Calculated properties

We ran hybrid DFT (HSE06) on SrGaNpO6 in P-31c, trigonal and found that its calculated least direct gap is 2.97 eV, its calculated band gap with spin-orbit coupling is 2.68 eV and its calculated least direct gap with spin-orbit coupling is 2.68 eV.

When HoBi(AsO4)2 in I-4m2 is calculated with DFT (r2SCAN) (remark: 4f levels left out), the calculated least direct gap is 3.88 eV.